Computed values

formula	space group	case	method	remark	result
alpha-quartz O2Si	-	Nb(Si) center, charge -1, spin 1, about C2 symmetry, nucleus: Si with 4 O at 1.58 to 1.63 Å, 3.17 Å from the atom with the most spin, mean of 2 alike	HSE06 hybrid DFT	-	integrated spin magnetization in the atom's Voronoi volume 0.003 electrons; site-projected net spin of s character (PAW sphere) 0.002 electrons; l = 1 component of the spin population in the atom's PAW sphere 0.002 electrons; d-projected spin magnetization within the atom's PAW sphere 0.001 electrons
gas-phase reaction CoF2 + SiH4 → CoHF + SiH3F	-	-	PBE0-D3(BJ)	-	imaginary frequency of the transition state (absolute value) 267 1/cm; dTS(Si-H), breaking bond 1.749 Å; dTS(Co-F), breaking bond 1.948 Å; forming Co-H bond length in the transition state 1.662 Å; forming F-Si bond length in the transition state 1.816 Å
Al2Ca	Fd-3m	Ca(i) center, after kicking one aluminum atom out of its site	PBEsol + dilute-defect thermodynamics	not checked against measurements	effective defect formation energy in the stoichiometric compound at low temperature 4.08 eV
gaseous PHF2	-	name: difluorophosphine	B2GP-PLYP-D3(BJ)//ωB97X-D3(BJ)	not checked against measurements	first adiabatic ionization energy 10.23 eV
BaGa4	I4/mmm	after r2SCAN structural relaxation	r2SCAN with spin–orbit coupling	-	Sharvin conductance per unit area through the (001) plane 0.253 ×10¹⁵ S/m²; Sharvin conductance per unit area through the (100) plane 0.416 ×10¹⁵ S/m²; Sharvin conductance per unit area through the (110) plane 0.367 ×10¹⁵ S/m²; Sharvin conductance per unit area through the (101) plane 0.401 ×10¹⁵ S/m²; Sharvin conductance per unit area through the (111) plane 0.363 ×10¹⁵ S/m²
a-SiCN:H with 39 at.% H (modeled as Si36N22C28H54)	-	one H2O molecule, diffusion bottleneck in a single cell, its center 2.03 Å from the closest atom of the guest-free glass, closest contact d(H···H) = 1.46 Å	r2SCAN+rVV10	not checked against measurements; the glass is a bond-switching model; for the intact gas, which may also react with the glass	activation energy of permeability (peak of the lowest-barrier path across the glass, gas-phase reference) -0.20 eV; ETS − E_min for diffusion (TS: highest point of the easiest path through the glass, min: lowest-energy site) 0.41 eV; zero-point vibrational energy correction to the permeation barrier height 0.07 eV
a-In–Ga–Zn–O with cation ratio In:Ga:Zn = 1:4:1	-	O atom (bonded to 1 In, 1 Ga and 1 Zn; 2.74 Å from the defect) at an O vacancy (charge +2; the missing O was bonded to 1 In and 2 Ga; nearest metals Ga at 2.6 Å, In at 2.7 Å, Ga at 3.1 Å, Ga at 3.3 Å and Zn at 3.4 Å)	r2SCAN meta-GGA	not checked against measurements; a learned potential made the glass; includes a lasting rearrangement of the glass; without the cell's charged background, about 0.2 eV higher per unit of positive charge; with the core hole its sign may differ	O 1s binding energy shift without final-state effects, relative to the O average in the defect-free film 0.15 eV; initial-state O 1s core-level shift (CLS) from the same atom's binding energy in the pristine structure 0.32 eV
reaction of adsorbed AlH(CH3)2Cl with adsorbed TiCl3 to give adsorbed Al(CH3)2Cl and adsorbed TiHCl3 on Al-terminated γ-TiAl(110)	-	-	harmonic transition-state theory on r2SCAN+rVV10//rev-vdW-DF2	the same calculation in rev-vdW-DF2 missed its lab check on barriers; a bond is so stretched that an adsorbate may be little more than its pieces; the energy of spin polarization is rev-vdW-DF2's; the barrier may be far too high, as the path may not begin at the reactant's lowest pose; the path may not begin at the reactant's pose; no saddle, as the path falls straight to the products; the slab's lower magnetic state isn't used	log10 of the forward reaction rate per site in s⁻¹ at unit coverages and 200 °C 6.3; log10 of the forward reaction rate per site in s⁻¹ at unit coverages and 300 °C 7.4; log10 of the forward reaction rate per site in s⁻¹ at unit coverages and 400 °C 8.2
Si3Ge:N (P-4m2, [N] = 7.5×10²⁰ cm⁻³, 2.08% of Si sites)	-	ordered alloy, periodic array of neutral dopants, site beside 4 Si, at the undoped r2SCAN lattice, site symmetry m, no spin-orbit coupling	r2SCAN meta-GGA	not checked against measurements	dopant-induced shift ΔE of the lowest-lying sublevel of the minority-spin valence-band edge -0.134 eV; minority-spin spectral weight carried by the lowest level arising from the splitting of the valence band maximum (VBM) 13 %; doping-induced energy shift of the second-lowest VBM sublevel, minority spin -0.081 eV; spectral weight of the second-lowest-energy component of the split valence band maximum in the minority-spin channel 45 %; shift on doping of the third-lowest level into which the valence band edge splits (minority spin) 0.005 eV; spectral weight of the third-lowest level into which the valence band edge splits (minority spin) 29 %
gaseous B(NH3)	-	name: ammineboron	binary-encounter-Bethe (BEB) theory on Hartree-Fock orbitals with an ωB97M-V threshold	not checked against measurements	total electron-impact ionization cross section at 50 eV 6.39 Å²; total electron-impact ionization cross section at 70 eV 6.34 Å²; total electron-impact ionization cross section at 100 eV 5.89 Å²; total electron-impact ionization cross section at 200 eV 4.42 Å²; total electron-impact ionization cross section at 500 eV 2.50 Å²; total electron-impact ionization cross section at 1000 eV 1.50 Å²
rutile (O2Ti)	-	Fe(Ti) center, charge +2, spin 2, about Cs symmetry, nucleus: Ti with 6 O at 1.86 to 2.08 Å, 2.98 Å from the atom with the most spin	DD-PBE0 on HSE06 geometries	not checked against measurements	CQ(⁴⁷Ti) 16.4 MHz
graphite(0001)	-	one impact of a neutral 14 eV Ar atom, incident at 45° from the normal, on a line that passes 1.47 Å from C at the top and 0.92 Å from C at the top, slab at 0 K	r2SCAN molecular dynamics	not checked against measurements; one trajectory, not a mean	E_kin(reflected Ar) 6.10 eV; reflected Ar energy as a percentage of its incident energy 43.5 %; outgoing angle of the reflected argon atom with respect to the surface normal 58 degrees; scattering angle θ of reflected argon (from the direction of incidence) 77 degrees
a-In–Ga–Zn–O with cation ratio In:Ga:Zn = 5:1:6	-	O atom (bonded to 2 In and 2 Zn; 2.93 Å from the defect) at an O vacancy holding one H (charge +1; as H on metal; the missing O was bonded to 1 In and 3 Zn; nearest metals Zn at 1.8 Å, In at 2.1 Å, Zn at 2.4 Å, Zn at 2.4 Å and In at 3.6 Å)	HSE06 on r2SCAN geometries	such values missed their lab check; a learned potential made the glass	¹⁷O C_Q 1.21 MHz
clean RuAl(110) surface	-	C atom (bonded to 3 H and N; one of 4 alike) of intact adsorbed SiMe2(NMe2)2, 1.00 nm⁻² coverage	r2SCAN on r2SCAN+rVV10 geometries	-	net Bader charge of the carbon atom in the ground state 0.25 e; CLS_max − CLS_min for C 1s over like atoms (initial state) 0.05 eV
zinc and molybdenum co-doped zinc blende AlN, 12.5 at.% Zn and 4.17 at.% Mo on the cation sublattice	-	cell and ions relaxed to zero stress, single Al40Zn6Mo2N48 SQS cell	DFT (PBEsol)	not checked against measurements	total energy difference with respect to the wurtzite phase 23.5 meV per formula unit
isolated system of one neutral antimony atom and one neutral lanthanum atom	-	lowest electronic state found, relative to the separated-atom limit	scalar-relativistic PBE0	not checked against measurements	interaction potential at an internuclear distance of 0.35 Å 10245.2 eV; interaction potential at an internuclear distance of 0.4 Å 7131.3 eV; interaction potential at an internuclear distance of 0.45 Å 5099.8 eV; interaction potential at an internuclear distance of 0.5 Å 3732.8 eV; interaction potential at an internuclear distance of 0.6 Å 2047.5 eV; interaction potential at an internuclear distance of 0.7 Å 1224.8 eV